Simulation summary

BaMg12Au6 in R-3m was studied in r2SCAN meta-GGA, where its shortest Mg–Au bond length equals 2.70 Å and its shortest Ba–Mg bond length equals 3.92 Å. Rb₂CoCrSe₄ in Fddd, #70 was studied in r2SCAN+rVV10, where its ⟨q_Bader⟩(Rb) equals 0.82 e, its ⟨q_Bader⟩(Co) equals 0.65 e, its ⟨q_Bader⟩(Cr) equals 1.13 e and its ⟨q_Bader⟩(Se) equals -0.85 e. PbGa₂Br₈ in C2/m, #12 was studied in r2SCAN+rVV10, where its electron mass in a direction 3° away from the perpendicular to the b–c plane equals 0.51 mₑ, its electron effective mass along b equals 0.79 mₑ and its effective electron mass at 3° to the c direction equals 2.3 mₑ. Within r2SCAN meta-GGA, Na₂Ba₆Nb₂O₉(PO₄)₂ in P-3m1, #164 is found to have a Ba 5p orbital occupancy per atom of 5.9, a Ba 5p-band center vs. VBM (occupied states) of -10.94 eV, a Nb 4d orbital occupancy per atom of 2.6, a Nb 4d-band center vs. VBM (occupied states) of -3.11 eV, a P 3p orbital occupancy per atom of 1.1 and a P 3p-band center vs. VBM (occupied states) of -5.52 eV.